Task: estimate the r2SCAN result for trigonal Ba₂H₃I (P3̄m1).
Answer: mean electron effective mass 0.50 electron masses

Q: What does r2SCAN+U give for monoclinic Li₆NiFe(CO₃)₂(PO₄)₂ (Pm)?
A: The energy above hull is 52 meV/atom and the density is 2.96 g/cm³.

Task: estimate the r2SCAN result for triclinic YAgW₂O₈ (P1̄).
Answer: volume 13 Å³ per atom

Q: What does r2SCAN give for tetragonal HfTiAgAu (P4mm)?
A: The calculated band gap is 0.0 eV.